Calculated properties

| compound | system | functional | remark | HOMO energy relative to the polar Pca2_1 phase, anion-aligned [eV] | ΔE_CBM vs polar Pca21 phase (anion alignment) [eV] |
|---|---|---|---|---|---|
| antipolar orthorhombic (Pbca) ZrO2 with Si on 6.25% of the cation sites and Ce on 6.25% of the cation sites | stress-free, one quasi-random Zr28Si2Ce2O64 cell | HSE06 on r²SCAN+rVV10 geometries | not checked against measurements | 0.16 | 0.04 |
| tetragonal P42/nmc Hf0.5Zr0.5O2 with C occupying 1.56% of anion sites and compensating V_O on 1.56% of O sites | stress-free, Hf16Zr16CO62 SQS supercell, one configuration | HSE06 on r²SCAN+rVV10 geometries | not checked against measurements | 0.09 | 0.43 |
| tetragonal (P42/nmc) ZrO2 with Y on 3.12% of the cation sites and H on 1.56% of the anion sites | stress-free, one quasi-random Zr31YO63H cell | HSE06 on r²SCAN+rVV10 geometries | not checked against measurements | 0.03 | 0.05 |
| Ge-Ce co-doped m-ZrO2 (P21/c), 3.12 cat% Ge and 3.12 cat% Ce | stress-free, Zr30GeCeO64 SQS supercell, one configuration | HSE06 on r²SCAN+rVV10 geometries | not checked against measurements | 0.01 | 0.14 |